First-principles data

an extra Be atom in organosilicate glass (SiCOH) with CH2 as a quarter of its bridges, mean over cells' lowest sites
functional: r2SCAN+rVV10 on r2SCAN geometries
remark: not checked against measurements; the glass is a bond-switching model
(0/2+) CTL above the VBM: 2.08 eV